crystal, symmetry, functional, heat of formation [eV atom⁻¹], lab value
K3Sc2PaSe6, C2/m, r2SCAN+rVV10, -1.77, -
MnGeO2Br, P21/m, r2SCAN+U+rVV10, -1.39, -
NaBi, P4/mmm, r2SCAN+rVV10, -0.39, formation enthalpy -15.6 kcal/mol (298 K)
copper indium gallium oxide (CuInGaO4), R3m, r2SCAN+U, -1.64, -